Crystal & Space group & System & Method & Remark & Result & measured \\
\hline
LiYF4 (lithium yttrium fluoride) & I41/a, no. 88 & - & r2SCAN+rVV10 & - & calculated least direct gap 8.93 eV & band gap = 10.0 eV (scheelite) \\
RbLiS & P4/nmm & - & r2SCAN+rVV10 & - & density 2.99 g/cm³; energy above competing phases -43 meV/atom; cohesive energy 3.25 eV/atom & - \\
YHfRh2 & Cmcm & (010) surface & r2SCAN+rVV10 & - & work function 3.52 eV & - \\
Sn2TeO7 & C2221 & - & an optimally tuned hybrid (PBE-based, with a spin-orbit correction) & - & calculated excess of the least direct gap over the band gap, by the optimally tuned hybrid 0.22 eV & - \\
ZrIr5AuAl3 & I4/mmm, no. 139 & - & r²SCAN & - & volume 14.6 Å³/atom & - \\
CePa3 & Pm-3m, no. 221 & - & GGA-PBE & - & density 13.59 g/cm³; cohesive energy 6.27 eV/atom; states at Fermi level 2.23 per eV per atom & - \\
PtGe2 (platinum digermanide) & Pnnm, no. 58 & (0 1 0) face & r2SCAN+rVV10 & - & surface energy 1.45 J/m2 & - \\
Zn2Ga2S5 & P-4, no. 81 & - & r2SCAN+rVV10 & - & calculated band gap 2.67 eV & - \\
SrCdSnS4 & I-4 & (100) surface & HSE06, with the vacuum from r2SCAN & - & ionisation energy by HSE06 6.96 eV; electron affinity by HSE06 4.33 eV & - \\
Si: the Si(001) surface with 2 N, 1 O and 1 H added, and 1 Si removed, structure 63af99 & - & - & PBEsol & - & energy from the start 0.97 eV & - \\
PdTh2N2 (1 0 5) & I4/mmm, no. 139 & - & r²SCAN & perhaps lowered by a distortion & surface energy 0.84 J/m2 & - \\
CeIrSb & Pnma, no. 62 & - & r²SCAN & - & calculated band gap 0.00 eV & - \\
HgHf2CS2 & R-3m, no. 166 & - & r2SCAN+rVV10 & - & calculated band gap 0.00 eV & - \\
Nd3Lu4Mg13 & R3m, no. 160 & interstitial hydrogen (H_i) & r²SCAN & 4f moments left out & binding energy of one added H atom 0.53 eV; volume that one added H atom takes up -0.1 Å³; change of the cell's net moment with one H atom added 0.00 μB & - \\
PtRhF5 & C2/c, no. 15 & - & r²SCAN & - & density 6.44 g/cm³; energy above competing phases 46 meV/atom; cohesive energy 3.72 eV/atom & - \\
SrPa2Ir3 & Cmcm, no. 63 & - & r²SCAN & - & magnetic moment 0.00 μB/atom & - \\